First-principles data

With optB88-vdW//rev-vdW-DF2, we obtain for CH$_2$CCHC adsorbed on Ir(111) with an O precoverage of 3.9 nm⁻² (slab area 1.03 × 10⁻¹⁴ cm² per cell) (remark: the same calculation in rev-vdW-DF2 missed its lab check on clean surfaces) a change in adsorption energy relative to the clean surface (positive = weaker binding) of 0.39 eV.

With optB88-vdW//rev-vdW-DF2, we obtain for HCO adsorbed on Ru(10-15) precovered with 1.2 dmbd per nm² (1.69 nm² cell, dmbd: 2,3-dimethylbutadiene) (remark: the same calculation in rev-vdW-DF2 missed its lab check on clean surfaces; the clean surface's cell may differ in width) a change in adsorption energy relative to the clean surface (positive = weaker binding) of -0.07 eV.

Calculations on MoF5 adsorbed on Si-terminated Mo3Si(110) precovered with 14.8 H per nm² (1.35 nm² cell) with rev-vdW-DF2 (remark: this method missed its lab check on clean surfaces; the layer rearranges into a higher form than its reference, and a lower one may exist; it may split as it lands; an adsorbed state may be short-lived) yield a change in adsorption energy relative to the clean surface (positive = weaker binding) of 0.25 eV.

With rev-vdW-DF2, we obtain for HCO(ads) on Rh(211) at a preadsorbed hfac coverage of 1.7 nm⁻² (1.78 nm² cell, hfac: hexafluoroacetylacetonate) (remark: this method missed its lab check on clean surfaces; the layer has a lower arrangement that the search missed; the search may have missed a lower arrangement of the layer; the clean surface's cell may differ in width) a change in adsorption energy relative to the clean surface (positive = weaker binding) of -0.05 eV.

With rev-vdW-DF2, we obtain for HCO on C$_6$H$_6$-precovered Mo(110) (1.7 C$_6$H$_6$/nm²) (slab area 1.75 × 10⁻¹⁴ cm² per cell) (remark: this method missed its lab check on clean surfaces; the clean surface's cell may differ in width) a change in adsorption energy relative to the clean surface (positive = weaker binding) of -0.02 eV.

With rev-vdW-DF2, we obtain for SiH$_2$I$_2$ on Si-terminated IrSi(011) (cell axes b < a < c) pre-covered with 8.9 Cl/nm² (slab area 1.57 × 10⁻¹⁴ cm² per cell) (remark: this method missed its lab check on clean surfaces; it may split as it lands; an adsorbed state may be short-lived; it binds differently on the clean surface) a change in adsorption energy relative to the clean surface (positive = weaker binding) of 0.32 eV.

Calculations on SiH$_3$ adsorbed on a Ni/Si-terminated NiSi(111) slab already carrying 1.3 iPr-amd per nm² (1.54 nm² cell, iPr-amd: N,N'-diisopropylacetamidinate) with RPBE//rev-vdW-DF2 (remark: the same calculation in rev-vdW-DF2 missed its lab check on clean surfaces; the clean surface's cell may differ in width) yield a change in adsorption energy relative to the clean surface (positive = weaker binding) of 0.32 eV.

With RPBE//rev-vdW-DF2, we obtain for adsorbed SiH$_2$I$_2$ on CoSi(100) (mixed Co/Si termination, Cl precoverage 8.5 nm⁻²) (slab area 1.17 × 10⁻¹⁴ cm² per cell) (remark: the same calculation in rev-vdW-DF2 missed its lab check on clean surfaces; the surface itself rearranges; it may split as it lands; an adsorbate has partly split; an adsorbed state may be short-lived; it binds differently on the clean surface) a change in adsorption energy relative to the clean surface (positive = weaker binding) of 1.43 eV.

Calculations on Si2H6 adsorbed on Si-terminated MnP-type RhSi(011) (axes b < a < c) precovered with 12.6 Si per nm² (1.58 nm² cell) with RPBE//rev-vdW-DF2 (remark: the same calculation in rev-vdW-DF2 missed its lab check on clean surfaces; an adsorbed state may be short-lived; the search may have missed a lower arrangement of the layer; the clean surface was searched harder than the layer; it binds differently on the clean surface) yield a change in adsorption energy relative to the clean surface (positive = weaker binding) of 0.15 eV.

Calculations on CoCl$_2$_ad on the CoAl(110) facet terminated by both Al and Co and already bearing CH$_3$CH(CH$_2$)CH$_3$ at a surface density of 3.3 nm⁻² (slab area 0.91 × 10⁻¹⁴ cm² per cell) with RPBE//rev-vdW-DF2 (remark: the same calculation in rev-vdW-DF2 missed its lab check on clean surfaces; it may split as it lands) yield a change in adsorption energy relative to the clean surface (positive = weaker binding) of 0.29 eV.

With RPBE//rev-vdW-DF2, we obtain for TaI$_5$ adsorbed on the Si-terminated TaSi$_2$(10-12) surface pre-covered by 6.5 I nm⁻² (slab area 1.53 × 10⁻¹⁴ cm² per cell) (remark: the same calculation in rev-vdW-DF2 missed its lab check on clean surfaces; the surface itself rearranges; an adsorbed state may be short-lived; it may split as it lands; the search may have missed a lower arrangement of the layer; the clean surface was searched harder than the layer; it binds differently on the clean surface) a change in adsorption energy relative to the clean surface (positive = weaker binding) of 1.26 eV.

Calculations on Al(C$_2$H$_5$)$_3$* on acac-precovered NiAl(110) (mixed Al–Ni termination, 2.4 acac ligands/nm²) (1.64 nm² cell, acac: acetylacetonate) with optB88-vdW//rev-vdW-DF2 (remark: the same calculation in rev-vdW-DF2 missed its lab check on clean surfaces; the clean surface's cell may differ in width; it binds differently on the clean surface) yield a change in adsorption energy relative to the clean surface (positive = weaker binding) of 0.50 eV.

Calculations on Ti(C6H6)2 adsorbed on Si-terminated C54-TiSi2(111) precovered with 7.7 CH3 per nm² (1.82 nm² cell) with RPBE//rev-vdW-DF2 (remark: the same calculation in rev-vdW-DF2 missed its lab check on clean surfaces; the surface itself rearranges; it binds differently on the clean surface) yield a change in adsorption energy relative to the clean surface (positive = weaker binding) of 0.31 eV.

Calculations on Al(CH$_3$)$_2$Cl_ad on the Al$_3$Sc(111) facet terminated by both Al and Sc and already bearing CH$_3$ at a surface density of 8.6 nm⁻² (slab area 1.16 × 10⁻¹⁴ cm² per cell) with RPBE//rev-vdW-DF2 (remark: the same calculation in rev-vdW-DF2 missed its lab check on clean surfaces; an adsorbed state may be short-lived; it binds differently on the clean surface) yield a change in adsorption energy relative to the clean surface (positive = weaker binding) of 0.79 eV.

With optB88-vdW//rev-vdW-DF2, we obtain for SiH$_2$I adsorbed on the Si-terminated NbSi$_2$(10-12) surface pre-covered by 6.5 Br nm⁻² (slab area 1.53 × 10⁻¹⁴ cm² per cell) (remark: the same calculation in rev-vdW-DF2 missed its lab check on clean surfaces; the surface itself rearranges; the layer rearranges into a higher form than its reference, and a lower one may exist; a bond is so stretched that an adsorbate may be little more than its pieces; the clean surface was searched harder than the layer) a change in adsorption energy relative to the clean surface (positive = weaker binding) of 1.14 eV.